Calculated properties

Formula  Space group  System  Theory  Remark  Surface energy [J/m2]
Pd8AuSn2  Immm  (001) surface, 6.0 Å film  rev-vdW-DF2  doubtful: it includes the strain energy of another functional's geometry  1.52
HgZnSeTe(100) surface  Pmn21  8.5 Å thick  r²SCAN  -  0.19
V2WMo2  R-3m  (0001) surface, 4.4 Å film  r2SCAN+SOC  -  3.13
Co2Ni7  P-31m  (11-20) surface, 4.2 Å film  HSE12  doubtful: it includes the strain energy of another functional's geometry  1.74